DFT results

Task: estimate the SevenNet-l3i5 (machine-learned potential) result for potassium hexafluoroosmate(V) (R$\bar{3}$m) (remark: without LO-TO splitting).
Answer: highest zone-center phonon 652 cm⁻¹